DFT results

According to DFT (LDA), trigonal NbVS2Se2 [No. 164] (remark: doubtful) has a V/N of 18 A^3/atom.
At the PET-MAD-S 1.6+D3(BJ) (machine-learned potential) level, K2CaH4 [I4/mmm] shows a V/N of 19 A^3/atom.
At the DFT-r2SCAN level, trigonal strontium calcium gold silicide SrCaAu2Si2 [No. 164] shows a V/N of 23 A^3/atom.
At the MACE-MPA-0 (machine-learned potential) level, tetragonal aluminum hafnium tantalum oxide AlHfTaO6 [No. 102] shows an isotropic shear modulus μ (Hill approximation) of 107.8 GPa, a VRH-averaged elastic modulus E of 274.6 GPa, a C11 of 263.7 GPa, a C12 of 166.4 GPa, a C13 of 133.1 GPa and a C33 of 452.9 GPa.
According to vdW-DF-C09, monoclinic Ca2Cu3PdGe2P2 [No. 5] (+2.4% biaxial strain in the (001) plane) has a mean density of states in a window of roughly ±0.2 eV centred on EF of 0.258 states/eV per atom.
According to DFT-r2SCAN, trigonal SnGe4Si7 [No. 156] (+3% biaxial strain in the (0001) plane) (remark: doubtful: the gap is so narrow that the bands may be crossed or inverted) has a computed band gap of 0.0 eV.
According to DFT-r2SCAN, monoclinic Al3BNP3 [No. 8] (-1% biaxial strain in the (010) plane) has a V/N of 15 A^3/atom.
At the TASK level, monoclinic C12H8AgN5O3 [No. 5] (at 6 GPa) shows a computed band gap of 1.9 eV.